Computed values

compound; case; theory; remark; modification-induced vacuum level shift, measured against the potential deep inside the slab [eV]
fluorine-modified α-quartz SiO₂(0001), obtained from the bare siloxane-terminated surface by replacing 0.7 O/nm² with 2 F apiece; 1.44 nm² cell; HSE06//r2SCAN+rVV10; -; 0.06
initially bare amorphous HfO₂ slab with 10.0 O/nm² removed and 2 F added in place of each; 1.20 nm² cell; rev-vdW-DF2//r2SCAN+rVV10; "a rebuilt layer, which a real surface needn't reach; one patch of a glass that a learned potential made; the slab may be too thin"; 1.71
In₂O₃(111) (bixbyite, initially clean) + 10.1 H(ads) per nm²; 1.78 nm² cell; r2SCAN+rVV10; "a rebuilt layer, which a real surface needn't reach; electrons probably enter the slab's conduction band, so it's sensitive to the cell and method"; -1.15
diamond(100) slab with O surface coverage of 15.8 atoms per square nanometre, built from the bare (2×1) surface with symmetric dimers; 1.01 nm² cell; rev-vdW-DF2//r2SCAN+rVV10; "a rebuilt layer, which a real surface needn't reach; r2SCAN+rVV10 missed its lab check on level shifts; r2SCAN+rVV10's magnetism here may be an artefact"; 2.78
β-Si₃N₄(101̄0) with 6.8 HCl/nm² adsorbed on the bare surface; 1.32 nm² cell; rev-vdW-DF2//r2SCAN+rVV10; a rebuilt layer, which a real surface needn't reach; -0.46
AlN(101̄0), initially unterminated, after 1.1 N/nm² were exchanged for 3 F each; 0.93 nm² cell; RPBE//r2SCAN+rVV10; -; 1.19
reconstructed, initially clean β-Ga₂O₃(010) surface with 2.9 adsorbed H atoms per nm²; 1.37 nm² cell; HSE06//r2SCAN+rVV10; a rebuilt layer, which a real surface needn't reach; -0.90
rearranged fluorinated (101̄0)-oriented wurtzite ZnO surface with F, after adsorption of 6.0 × 10¹⁴ HF molecules/cm²; 1.34 nm² cell; rev-vdW-DF2//r2SCAN+rVV10; a rebuilt layer, which a real surface needn't reach; -0.43
Si(100)-(2×1) passivated with one H per dimer atom (two per dimer) at an adsorbed HF coverage of 5.1 per nm²; 1.18 nm² cell; HSE06//r2SCAN+rVV10; "a rebuilt layer, which a real surface needn't reach; r2SCAN+rVV10 missed its lab check on level shifts"; 0.51
surface-hydroxylated hexagonal La₂O₃(0001) with a rearranged, OH-bearing structure, after adsorption of 0.8 × 10¹⁴ HF molecules/cm²; 1.20 nm² cell; r2SCAN+rVV10; a rebuilt layer, which a real surface needn't reach; 0.09
Si₀.₅Ge₀.₅(100)-(2×1), initially with one Cl on each dimer atom, in which 1.6 Cl per nm² have been swapped for F; 1.23 nm² cell; r2SCAN+rVV10; "one random arrangement of the alloy; this method missed its lab check on level shifts"; 0.14
hydroxylated rutile SnO2(110), with 4.7 terminal OH and 4.7 bridging OH per nm², after adsorbing 1.6 HF per nm²; 1.29 nm² cell; RPBE//r2SCAN+rVV10; sensitive to the slab's thickness; -0.08